{"compound": "Ti2V2Ir intermetallic", "space_group": "No. 139", "method": "DFT-PBEsol", "softest optical mode frequency at q = 0 (negative if unstable) [cm^-1]": 128.9}
{"compound": "AgAl intermetallic", "space_group": "No. 12", "system": "(100)-oriented surface, 4.1 Å film", "method": "PET-MAD-S 1.6 (machine-learned potential)", "surface energy γ [J/m^2]": 1.08}